Calculated properties

Ba2BiSb2 (Immm) / DFT-PBEsol / maximum-to-minimum directional resistivity ratio 10.39 / ρph(300 K) along the most conductive axis 63.90 μΩ-cm / electrical resistivity of a square nanowire 8 nm wide at 300 K 70.3 μΩ-cm / Drude transport lifetime τtr at T = 300 K 3.0 fs / unscreened plasma energy ħω_p calculated with the PBEsol functional 3.60 eV / resistivity due to phonon scattering at 77 K, calculated with Ziman's formula 29.47 μΩ-cm
B2 ScAl (Pm-3m) / DFT-PBEsol / maximum-to-minimum directional resistivity ratio 1.00 / ρph(300 K) along the most conductive axis 15.51 μΩ-cm / electrical resistivity of a square nanowire 8 nm wide at 300 K 38.7 μΩ-cm
Li2H (P-3m1) / DFT-PBEsol / maximum-to-minimum directional resistivity ratio 1.35 / ρph(300 K) along the most conductive axis 14.08 μΩ-cm / electrical resistivity of a square nanowire 8 nm wide at 300 K 35.0 μΩ-cm
TiNbGaC (P63mc) / DFT-PBEsol / maximum-to-minimum directional resistivity ratio 1.17 / ρph(300 K) along the most conductive axis 19.27 μΩ-cm / electrical resistivity of a square nanowire 8 nm wide at 300 K 33.2 μΩ-cm
tetragonal yttrium disilicide / DFT-PBEsol / maximum-to-minimum directional resistivity ratio 1.51 / ρph(300 K) along the most conductive axis 19.67 μΩ-cm / electrical resistivity of a square nanowire 8 nm wide at 300 K 28.8 μΩ-cm / Drude transport lifetime τtr at T = 300 K 6.3 fs / unscreened plasma energy ħω_p calculated with the PBEsol functional 5.51 eV / resistivity due to phonon scattering at 77 K, calculated with Ziman's formula 4.01 μΩ-cm
ThGeSe (I4/mmm) / DFT-PBEsol / maximum-to-minimum directional resistivity ratio 4.47 / ρph(300 K) along the most conductive axis 20.73 μΩ-cm / electrical resistivity of a square nanowire 8 nm wide at 300 K 46.4 μΩ-cm / Drude transport lifetime τtr at T = 300 K 10.7 fs / unscreened plasma energy ħω_p calculated with the PBEsol functional 4.04 eV / resistivity due to phonon scattering at 77 K, calculated with Ziman's formula 5.81 μΩ-cm
LaCuGe2 (Cmcm) / DFT-PBEsol / maximum-to-minimum directional resistivity ratio 2.14 / ρph(300 K) along the most conductive axis 28.88 μΩ-cm / electrical resistivity of a square nanowire 8 nm wide at 300 K 59.3 μΩ-cm / Drude transport lifetime τtr at T = 300 K 12.1 fs / unscreened plasma energy ħω_p calculated with the PBEsol functional 3.38 eV / resistivity due to phonon scattering at 77 K, calculated with Ziman's formula 6.74 μΩ-cm
LiPd3H2 (Cmmm) / DFT-PBEsol / maximum-to-minimum directional resistivity ratio 2.12 / ρph(300 K) along the most conductive axis 9.70 μΩ-cm / electrical resistivity of a square nanowire 8 nm wide at 300 K 18.8 μΩ-cm / Drude transport lifetime τtr at T = 300 K 16.2 fs / unscreened plasma energy ħω_p calculated with the PBEsol functional 4.82 eV / resistivity due to phonon scattering at 77 K, calculated with Ziman's formula 1.39 μΩ-cm
SrRuBH (P4/nmm) / DFT-PBEsol / maximum-to-minimum directional resistivity ratio 14.76 / ρph(300 K) along the most conductive axis 60.19 μΩ-cm / electrical resistivity of a square nanowire 8 nm wide at 300 K 84.0 μΩ-cm / Drude transport lifetime τtr at T = 300 K 14.2 fs / unscreened plasma energy ħω_p calculated with the PBEsol functional 1.99 eV / resistivity due to phonon scattering at 77 K, calculated with Ziman's formula 12.20 μΩ-cm
SrAg2 (Imma) / DFT-PBEsol / maximum-to-minimum directional resistivity ratio 1.57 / ρph(300 K) along the most conductive axis 7.57 μΩ-cm / electrical resistivity of a square nanowire 8 nm wide at 300 K 21.9 μΩ-cm / Drude transport lifetime τtr at T = 300 K 25.4 fs / unscreened plasma energy ħω_p calculated with the PBEsol functional 4.53 eV / resistivity due to phonon scattering at 77 K, calculated with Ziman's formula 1.97 μΩ-cm
Y2AsS (R-3m) / DFT-PBEsol / maximum-to-minimum directional resistivity ratio 1.17 / ρph(300 K) along the most conductive axis 15.73 μΩ-cm / electrical resistivity of a square nanowire 8 nm wide at 300 K 37.6 μΩ-cm
NaBa2O (Cmme) / DFT-PBEsol / maximum-to-minimum directional resistivity ratio 1.62 / ρph(300 K) along the most conductive axis 24.17 μΩ-cm / electrical resistivity of a square nanowire 8 nm wide at 300 K 45.9 μΩ-cm / Drude transport lifetime τtr at T = 300 K 31.8 fs / unscreened plasma energy ħω_p calculated with the PBEsol functional 2.29 eV / resistivity due to phonon scattering at 77 K, calculated with Ziman's formula 6.09 μΩ-cm
CeHf3N4 (R-3m) / DFT-PBEsol / maximum-to-minimum directional resistivity ratio 1.08 / ρph(300 K) along the most conductive axis 12.54 μΩ-cm / electrical resistivity of a square nanowire 8 nm wide at 300 K 26.0 μΩ-cm / Drude transport lifetime τtr at T = 300 K 14.8 fs / unscreened plasma energy ħω_p calculated with the PBEsol functional 5.01 eV / resistivity due to phonon scattering at 77 K, calculated with Ziman's formula 1.42 μΩ-cm
Ni2BiTe (P-6m2) / DFT-PBEsol / maximum-to-minimum directional resistivity ratio 1.36 / ρph(300 K) along the most conductive axis 15.57 μΩ-cm / electrical resistivity of a square nanowire 8 nm wide at 300 K 27.0 μΩ-cm